First-principles data

The etch step *GaBr + HBr(g) → *GaBr-Br + H (on 1 Sb), where Br is shared with Ga (HBr splitting its H-Br bond; once the site has reacted with 1 HBr) on clean (110) facet of GaSb (computational cell spanning 1.58 nm² in the surface plane) was studied in r²SCAN+rVV10 (remark: the molecule first splits at other atoms; the saddle covers only a later part of the step; so low a frequency is only rough), where its lower bound for the imaginary wavenumber at the transition state equals 65 cm^-1.
The etch step (*Si)3SiBr + H2O(g) → (*Si)3Si(OH) + HBr(g) (H2O replacing Br) on Br-Si(111) surface with each top Si atom singly terminated (computational cell spanning 1.15 nm² in the surface plane) was studied in r²SCAN+rVV10 (remark: so low a frequency is only rough), where its lower bound for the imaginary wavenumber at the transition state equals 139 cm^-1.
The etch step (*Ge)3GeF + H2O(g) + H2O(g) → (*Ge)3Ge(OH) + HF(g) + H2O(g) (H2O replacing F, with a second H2O as the proton's relay) on Ge(111) capped by a monolayer of F, one on each topmost Ge (simulation cell with a 1.25 nm² cross-section parallel to the surface) was studied in r²SCAN+rVV10, where its lower bound on the imaginary-mode wavenumber of the transition state equals 117 cm^-1.
Within r²SCAN+rVV10, the reaction O-H* + O-Nb(NtBu)(NEt2)2* → (O)2Nb(NtBu)(NEt2)* + HNEt2 (later ligand exchange; following O-H* + Nb(NtBu)(NEt2)3 → O-Nb(NtBu)(NEt2)2* + HNEt2; the grafted Nb is bonded to one O of the surface) on amorphous SiO2 with 4.1 OH per nm² (1.45 nm² cell) (remark: one patch of a glass that a learned potential made; so low a frequency is only rough) is found to have an imaginary wavenumber of the transition state (lower limit) of 68 cm^-1.
Within r²SCAN+rVV10, the etch step (*N)2(*NH)Si(CH3) + H2O(g) → (*N)2(*NH)Si(OH) + CH4(g) (H2O replacing CH3) on (0001) face of beta-Si₃N₄ carrying 6.0 NH₂ and 6.0 NH groups per square nanometer (computational cell spanning 1.50 nm² in the surface plane) (remark: the saddle may be that of another motion; so low a frequency is only rough) is found to have a lower bound for the imaginary wavenumber at the transition state of 70 cm^-1.